compound; system; method; remark; ¹⁷O C_Q [MHz]
low-density a-InGaZnO4 model with ρ = 5.24 g·cm⁻³; "O atom (bonded to 1 Ga and 2 Zn; 3.52 Å from the defect) at interstitial H (charge +1; as a hydroxyl; nearest metals Zn at 2.5 Å, In at 2.7 Å, Ga at 3.2 Å, Ga at 3.4 Å and Zn at 3.5 Å)"; HSE06 on r2SCAN geometries; "such values missed their lab check; a learned potential made the glass"; 5.67